La2AgAlS5 (#36)
functional: DFT-r2SCAN
hole mass (along b): 1.1 m_e
hole mass (along c): 3.1 m_e
hole mass (along a): 3.6 m_e

RbK2CdCl5 (#71)
functional: r²SCAN+rVV10
energy above hull: 38 meV/atom
cohesive energy: 3.18 eV/atom
density: 2.77 g/cm³

cubic YbH2
functional: DFT-HSE06
computed band gap: 0.0 eV

C4H6MnN6O3 (P21/c)
functional: r²SCAN+rVV10
energy of formation: -0.4 eV/atom

Rb2MnTiS4 (#70)
functional: r²SCAN+rVV10 shifted to the HSE06 gap
refractive index at 589 nm (along a): 2.34
refractive index at 589 nm (along b): 2.11
refractive index at 589 nm (along c): 2.09

CoInTiTe3 (#11)
functional: r²SCAN+rVV10 shifted to the HSE06 gap
refractive index at long wavelengths: 5.15
electronic permittivity: 26.6
refractive index at 589 nm: 3.94
birefringence at long wavelengths: 0.908
birefringence at 589 nm: 0.626
onset of direct absorption at 1 per μm: 0.42 eV

Ca5YIn6 (#71)
functional: DFT-r2SCAN
elastic constant (C44): 42.2 GPa
elastic constant (C55): 9.6 GPa
elastic constant (C66): 41.5 GPa

Cs(H3PO4)(H2PO4) (#14)
functional: DFT-r2SCAN
nearest neighbours (H–O): 1.01 Å
nearest neighbours (P–O): 1.51 Å
nearest neighbours (Cs–O): 3.19 Å

K4PaNp3S8 (R-3m)
functional: r²SCAN+rVV10
states at the Fermi level per eV per atom of its element (Pa 6d): 0.41
states at the Fermi level per eV per atom of its element (Pa 5f): 1.71
states at the Fermi level per eV per atom of its element (Np 6d): 0.42
states at the Fermi level per eV per atom of its element (Np 5f): 0.14
states at the Fermi level per eV per atom of its element (S 3p): 0.036

HfAuGa (#216)
functional: DFT-r2SCAN
elastic constant (C11): 187 GPa
elastic constant (C12): 111 GPa
elastic constant (C44): 76.7 GPa

C4H6MnO6 (P212121)
functional: r²SCAN+U+rVV10
Neel temperature: 3.5 K
mean field temperature: 5.9 K
Curie Weiss temperature: -7.1 K
magnon bandwidth: 0.67 meV
fastest magnon speed: 0.32 km/s
slowest magnon speed: 0.17 km/s

NaCaBe2(BO3)2F (#9)
functional: DFT-r2SCAN
mean electron mass: 0.58 m_e

MnSnF6 (#149)
functional: r²SCAN+U
energy above hull: 8 meV/atom
density: 4.37 g/cm³
formation energy with spin-orbit coupling: -2.838 eV/atom
experiment: MnSnF6 (LiSbF6 type, R-3): density = 3.99 g/cm³ (from X-ray cell)

Ba2Cu3MgF14 (#2)
functional: DFT-r2SCAN
energy above hull: 26 meV/atom
cohesive energy: 4.31 eV/atom
density: 4.96 g/cm³

LaMnNiSi2 (#119)
functional: DFT-r2SCAN
states at the Fermi level: 0.37 per eV per atom

MgSnSe2 (#166)
functional: DFT-r2SCAN
nearest neighbours (Mg–Se): 2.79 Å
nearest neighbours (Sn–Se): 3.01 Å

SrMg30TiO32 (P4/mmm)
functional: r²SCAN+U
electrons per atom (filled shells, Ti 3d): 2.7
band centre from the valence band top (filled shells, Ti 3d): -1.77 eV
electrons per atom (filled shells, O 2p): 5.5
band centre from the valence band top (filled shells, O 2p): -5.75 eV

PbUTaS6 (#163)
functional: r²SCAN+rVV10
nearest neighbours (Ta–S): 2.44 Å
nearest neighbours (U–S): 2.60 Å
nearest neighbours (Pb–S): 2.92 Å

SrPd2Zn9 (I41/amd)
functional: DFT-r2SCAN
interband ε2 (0.5 eV): 164
interband ε2 (0.75 eV): 78
interband ε2 (1 eV): 42
interband ε2 (1.25 eV): 29
interband ε2 (1.5 eV): 23
interband ε2 (2 eV): 17

Ca2Eu2BiAsO (#107)
functional: DFT-HSE06
computed least direct gap: 0.65 eV

La6AgIn2 (#189)
functional: DFT-r2SCAN
mean Bader basin volume (La): 30.6 Å³
mean Bader basin volume (Ag): 32.9 Å³
mean Bader basin volume (In): 39.2 Å³

C12H12CoN8O2 (#14)
functional: r²SCAN+rVV10
gap slope with pressure: -29.3 meV/GPa
computed gap slope with log volume: 0.67 eV
computed least direct gap slope with log volume: 0.44 eV
log moment slope with log volume: -0.02
hydrostatic bulk modulus: 23.0 GPa

Lu(SeO3)F (#14)
functional: DFT-r2SCAN
electron density of states mass: 2.9 m_e
effective density of conduction states at 300 K: 1.2e+20 per cm³
distance to the next conduction band: 0.00 eV
hole mass: 3.2 m_e
hole density of states mass: 7.6 m_e
effective density of valence states at 300 K: 5.3e+20 per cm³

TcBr3 (#59)
functional: r²SCAN+rVV10
hole mass (along c): 16 m_e
hole mass (along b): 26 m_e
hole mass (along a): 28 m_e